Computed values

a cubic Xe(100)/rock-salt LuN(100) stack was studied in r²SCAN+rVV10, where its work of interfacial separation equals 0.205 J/m², its shortest distance across the interface equals 3.61 angstrom and its interface dipole potential equals -0.375 eV.
a cubic BaF2(110)/rhombohedral RbPrSe2(10-14) stack, fit 2 was studied in r²SCAN+rVV10, where its work of interfacial separation equals 0.639 J/m², its shortest distance across the interface equals 2.43 angstrom and its interface dipole potential equals -1.67 eV.
a D022 NbGa3(101)/rhombohedral Pt3Te4(0001) stack was studied in r²SCAN+rVV10, where its work of interfacial separation equals 1.44 J/m², its shortest distance across the interface equals 2.60 angstrom and its ΔΦ (NbGa3 relative to Pt3Te4) equals -0.194 eV.
F-43m NdPdBi(110) on P42/mnm SnO2(110) was studied in r²SCAN+rVV10, where its work of interfacial separation equals 1.95 J/m², its shortest distance across the interface equals 2.21 angstrom and its interface dipole potential equals -2.03 eV.